Computed values

Calculations on a Cu dopant on a Pt site (next to 3 Al and 5 Ru) in monoclinic Al4NiPt4Ru3 in Cm, #8 (1 in 12) with r2SCAN yield an electronic DOS in a window of about ±0.4 eV centered on the Fermi energy of 0.664 states/eV per atom.
Calculations on a P dopant on a Te site in rhombohedral BiYLaTe in R3m, #160 (1 in 7) with r2SCAN+D3(BJ) yield an electronic DOS in a window of about ±0.4 eV centered on the Fermi energy of 0.405 states/eV per atom.